Ti5NbC2N4 [Amm2, no. 38] by MACE-MPA-0 (machine-learned potential) → GH 99.20 GPa, Hill-averaged Young's modulus 260.6 GPa, Poisson's ratio (Voigt–Reuss–Hill average) 0.314, aggregate compressional wave velocity VP 8.320 km/s, isotropic aggregate VS 4.336 km/s, θD^el 653.2 K
Cu3AsS4 [P-43m, no. 215], +2% uniaxial strain along [110] by DFT (r2SCAN) (remark: without LO-TO splitting) → highest-frequency Γ mode without LO–TO splitting 323 cm^-1
CdZn3S2Se2 [Amm2, no. 38] by DFT-PBEsol → reciprocal of the direction-averaged inverse hole effective mass 0.289 mₑ, GH 25.98 GPa, Hill-averaged Young's modulus 68.96 GPa, Poisson's ratio (Voigt–Reuss–Hill average) 0.327, aggregate compressional wave velocity VP 4.501 km/s
Cs2SnBrCl3I2 [Fmm2], +1% biaxial strain in the (100) plane by hybrid DFT (HSE06) → calculated Eg 1.9 eV
ordered Sn0.5Ge0.5Se2 [P-42c, no. 112] by DFT (r2SCAN) → ΔEf -0.3 eV/atom
RbNaCaH4 [I4mm, no. 107] by DFT-PBEsol → atomic volume 18 Å3/atom
BiSb3Se4Te2 [Cm] by optB86b-vdW → electron effective mass m* 0.43 mₑ
NaLi3Cl2I2 [C2, no. 5] by DFT (r2SCAN) (remark: without LO-TO splitting) → highest-frequency Γ mode without LO–TO splitting 369 cm^-1
Gd2MnNi2 [Immm, no. 71] by DFT (r2SCAN) → incompressibility 80 GPa
SrGeSO6 [P312] by hybrid DFT (HSE06) → calculated Eg 5.7 eV
La2Mn4AlGa3C2 [I4mm, no. 107] by DFT-PBEsol → density of states within about 0.4 eV of the Fermi energy 0.602 states/eV per atom, near-EF spin polarization -22.42 %, GH 104.1 GPa, Hill-averaged Young's modulus 252.0 GPa, highest Γ-point phonon frequency of the simulation cell 633.5 cm^-1, largest local magnetic moment (spin contribution) 0.842 μ_B
HfSnS2Se2 [Pm, no. 6] by rev-vdW-DF2 → GH 16.76 GPa, Hill-averaged Young's modulus 42.90 GPa, Poisson's ratio (Voigt–Reuss–Hill average) 0.280
CsBiF4 [P4/mmm, no. 123] by DFT (LDA) → electron effective mass m* 0.44 mₑ
NaCl-type magnesium selenide, -4.5% uniaxial strain along [111], other dimensions held by TASK → calculated direct band gap 5.056 eV [experimental value: unstrained MgSe (zinc blende, F-43m): band gap = 4.05 eV (300 K)]
Al3B2As5 [R3m] by r2SCANh → calculated direct band gap 1.287 eV
ZrNb3Al2C2 [P3m1] by DFT-PBEsol → c44 131.7 GPa, Poisson's ratio (Voigt–Reuss–Hill average) 0.226, aggregate compressional wave velocity VP 7.203 km/s, isotropic aggregate VS 4.286 km/s, θD^el 574.1 K
Na2AlI3 [Immm, no. 71] by OFR2 → atomic volume 33 Å3/atom
AgSn2 [Fm-3m, no. 225] by DFT-PBEsol → lowest zone-center optical phonon frequency (negative if imaginary) 95.24 cm^-1
CsCa4P2As [P4/mmm] by hybrid DFT (HSE06) → calculated direct band gap 1.505 eV
TiPt6Pd [P4/mmm, no. 123], +1% biaxial strain in the (001) plane by DFT (r2SCAN) → a 5.613 Å, cell parameter along the c axis 3.861 Å, density 18.09 g/cm³, average nearest-neighbour interatomic distance 2.755 Å, min. Ti–1NN distance 2.740 Å, maximum distance from Ti to its first-shell neighbors 2.806 Å
WZrO4 [Imm2, no. 44] by WC → density of states within about 0.2 eV of the Fermi energy 0.637 states/eV per atom
SrTiPt2Ga [I-4m2, no. 119], -1.5% biaxial strain in the (001) plane by r2SCAN-L → density of states within about 0.2 eV of the Fermi energy 0.992 states/eV per atom, strain energy Es 3.940 meV/atom, average in-plane stress (tensile positive) -1.768 GPa
Bi4SeTe5 [R-3m], -0.8% uniaxial strain along [1-100] by r2SCAN+rVV10 → lowest zone-center optical phonon frequency (negative if imaginary) 14.93 cm^-1
HfAu4 [I4/m, no. 87] by r2SCAN+SOC → density of states within about 0.2 eV of the Fermi energy 0.251 states/eV per atom